DFT results

1. Y3AsSe2 (Immm): HSE06 calculated band gap E_g 0.00 eV
2. K3NaCo2Cl8 (P-3m1): HSE06 calculated band gap E_g 4.54 eV
3. Na2NpPuCl8 (P2/m): HSE06 calculated band gap E_g 2.69 eV
4. Na2SrThCl8 (P2/m): HSE06 calculated band gap E_g 5.22 eV
5. Cu2PtO4 (C2/m): r2SCAN+U calculated band gap E_g 0.50 eV
6. Ag(BF4)2 (C2/m): r2SCAN+rVV10 calculated band gap E_g 1.05 eV
7. La2FeRhSi4 (Amm2): r2SCAN calculated band gap E_g 0.00 eV
8. Tl2InPaS5 (Cmc21): r2SCAN+rVV10 calculated band gap E_g 0.82 eV
9. Ac3Pa2N5S2 (I4/mmm): HSE06 calculated band gap E_g 1.94 eV
10. Ca3Sn2S7 (Pbam): r2SCAN calculated band gap E_g 0.98 eV
11. Lu(OH)2Cl (Pnma): HSE06 calculated band gap E_g 6.42 eV
12. BaZn2V2O8 (R-3): HSE06 calculated band gap E_g 4.70 eV